Simulation summary

When a neutral vacant Al site (Va_Al) in Pt5AlSn (P4/mmm, No. 123) (pure-element reservoirs, 28-atom supercell) is calculated with TM (remark: doubtful: it includes the strain energy of another functional's geometry), the energy of formation is 4.61 eV.
When a neutral vacant Zn site (Va_Zn) in Zr3PdZn2 (P4/mmm, No. 123) (pure-element reservoirs, 24-atom supercell) is calculated with r2SCAN+rVV10, the energy of formation is 1.72 eV.
We ran HSE06 on a neutral vacant Se site (Va_Se) (site 1 of 3) in Mg3Zn5S5Se3 (P3m1, No. 156) (pure-element reservoirs, 64-atom supercell) (remark: doubtful: it includes the strain energy of another functional's geometry) and found that its energy of formation is 3.71 eV.
We ran r²SCAN on a neutral vacant Mg site (Va_Mg) (site 1 of 2) in Mg2Cu (Fddd, No. 70) (36-atom host supercell, Cu-rich regime) and found that its energy of formation is 1.24 eV.
We ran r2SCAN+D4 on a neutral vacant F site (Va_F) in CsClF2 (R-3m, No. 166) (pure-element reservoirs, 32-atom supercell) and found that its energy of formation is 2.20 eV.
We ran SevenNet-l3i5 (machine-learned potential) on a neutral Hf-on-Sn antisite (Hf_Sn) in a sheet of HfSnPtSe6 (pure-element reservoirs, 36-atom supercell) and found that its energy of formation is -2.84 eV.
When a neutral vacant Ru site (Va_Ru) in NbRu2Cu (P4/mmm, No. 123) (pure-element reservoirs, 32-atom supercell) is calculated with PBEsol, the energy of formation is 1.58 eV.
We ran HSE06 on a neutral vacant Co site (Va_Co) in TaRuCo (P63/mmc, No. 194) (pure-element reservoirs, 36-atom supercell) (remark: doubtful: it includes the strain energy of another functional's geometry) and found that its energy of formation is 0.53 eV.
When a neutral Ga-on-La antisite (Ga_La) in LaGaSe2 (Pmc21, No. 26) (pure-element reservoirs, 32-atom supercell) is calculated with vdW-DF-cx (remark: doubtful: it includes the strain energy of another functional's geometry), the energy of formation is 5.02 eV.
When a neutral vacant Sn site (Va_Sn) in Pt6PdSn (P4/mmm, No. 123) (pure-element reservoirs, 32-atom supercell) is calculated with r2SCAN+D3(BJ)+SOC, the energy of formation is 2.39 eV.
We ran r2SCAN+D4 on a neutral P-on-As antisite (P_As) (site 1 of 5) in InGa6P2As5 (Imm2, No. 44) (pure-element reservoirs, 28-atom supercell) and found that its energy of formation is -0.10 eV.
We ran HSE06 on a neutral vacant Si site (Va_Si) (next to 8 Ni and 1 Pt) in PtNi3Si2 (P4mm, No. 99) (pure-element reservoirs, 24-atom supercell) (remark: doubtful: it includes the strain energy of another functional's geometry) and found that its energy of formation is 3.57 eV.
We ran r2SCAN+rVV10 on a neutral vacant O site (Va_O) in Lu2O2S (P-3m1, No. 164) (pure-element reservoirs, 30-atom supercell) and found that its energy of formation is 6.89 eV.
We ran r2SCAN+rVV10 on a neutral vacant Pt site (Va_Pt) in Pt2Pd3Cu (P4/mmm, No. 123) (pure-element reservoirs, 54-atom supercell) (remark: doubtful: it includes the strain energy of another functional's geometry) and found that its energy of formation is 1.59 eV.
When a neutral Al-on-Cr antisite in AgCr4AlS8 (F-43m) (28-atom cell, from the pure elements) is calculated with HSE06 (remark: not the ground state; doubtful: it includes the strain energy of another functional's geometry), the energy of formation is -0.28 eV.
We ran r²SCAN on a neutral vacant Nb site (Va_Nb) (site 1 of 5) in TaNb14Rh (P4/mmm, No. 123) (pure-element reservoirs, 32-atom supercell) and found that its energy of formation is 3.38 eV.
We ran r2SCAN+D3(BJ) on a neutral B-on-Be antisite (site 1 of 2) in Be2H4BNO3F2 (R3) (52-atom cell, from the pure elements) and found that its energy of formation is 5.44 eV.
We ran HSE06 on a neutral Ti-on-Zn antisite (Ti_Zn) in Zn2TiO4 (Fd-3m, No. 227) (pure-element reservoirs, 28-atom supercell) (remark: doubtful: it includes the strain energy of another functional's geometry) and found that its energy of formation is -1.74 eV.
When a neutral native N interstitial (N_i) in Ga3B3NAs5 (P2, No. 3) (pure-element reservoirs, 24-atom supercell) is calculated with HSE06 (remark: doubtful), the energy of formation is 0.83 eV.
We ran r²SCAN on a neutral vacant Ag site (Va_Ag) in MgY2Ag (Fm-3m, No. 225) (pure-element reservoirs, 32-atom supercell) and found that its energy of formation is 1.97 eV.
When neutral H in an interstitial position (H_i) in Zr2PtGa2 (P4/mbm, No. 127) (pure-element reservoirs, 30-atom supercell) is calculated with PBEsol, the energy of formation is -0.55 eV.
We ran LDA on a neutral Mg vacancy (site 1 of 3) in Mg3Zn4S7 (Cm) (42-atom cell, from the pure elements) (remark: doubtful: it includes the strain energy of another functional's geometry) and found that its energy of formation is 6.02 eV.
When a neutral vacant Ba site (Va_Ba) in BaSe3 (Pc, No. 7) (32-atom host supercell, Se-rich regime) is calculated with HSE06 (remark: doubtful: it includes the strain energy of another functional's geometry), the energy of formation is 1.94 eV.
We ran optB86b-vdW on a neutral Al-on-Rh antisite (Al_Rh) in Hf2RhAl3 (R-3m, No. 166) (pure-element reservoirs, 24-atom supercell) (remark: doubtful: it includes the strain energy of another functional's geometry) and found that its energy of formation is 1.33 eV.
We ran vdW-DF3-opt1 on a neutral Al-on-Pd antisite (Al_Pd) in BaPd2Al9 (P6/mmm, No. 191) (pure-element reservoirs, 24-atom supercell) (remark: doubtful: it includes the strain energy of another functional's geometry) and found that its energy of formation is 3.31 eV.
When neutral Ar in an interstitial position (Ar_i) in ZrRh5Si (P4/mmm, No. 123) (pure-element reservoirs, 28-atom supercell) is calculated with AM05 (remark: doubtful: it includes the strain energy of another functional's geometry), the energy of formation is 6.29 eV.
When a neutral Pt-on-Bi antisite (Pt_Bi) in Sc6PtBi2 (P31m, No. 157) (pure-element reservoirs, 27-atom supercell) is calculated with optB88-vdW (remark: doubtful: it includes the strain energy of another functional's geometry), the energy of formation is -0.93 eV.
We ran AM05 on a neutral vacant Sn site (Va_Sn) (next to 6 Te) in Sn3Ge3STe5 (P1, No. 1) (pure-element reservoirs, 24-atom supercell) (remark: doubtful: it includes the strain energy of another functional's geometry) and found that its energy of formation is 0.58 eV.
We ran mBEEF on a neutral vacant In site (Va_In) in Ag9In2Bi (P4/mmm, No. 123) (pure-element reservoirs, 24-atom supercell) (remark: doubtful: it includes the strain energy of another functional's geometry) and found that its energy of formation is 0.88 eV.
We ran r²SCAN on a neutral Ta vacancy (4-fold site) in T2-Ta5B2Si (I4/mcm) (32-atom cell, from the pure elements) and found that its energy of formation is 2.96 eV.
When a neutral vacant Si site (Va_Si) (next to 4 Ge) in Si4CGe3 (Pmm2, No. 25) (pure-element reservoirs, 32-atom supercell) is calculated with MS0 (remark: doubtful: it includes the strain energy of another functional's geometry), the energy of formation is 2.42 eV.
We ran r2SCAN+D3(BJ)-ATM on a neutral vacant O site (Va_O) (site 2 of 4) in CaNbSi2O7 (C2, No. 5) (pure-element reservoirs, 33-atom supercell) (remark: doubtful: it includes the strain energy of another functional's geometry) and found that its energy of formation is 5.61 eV.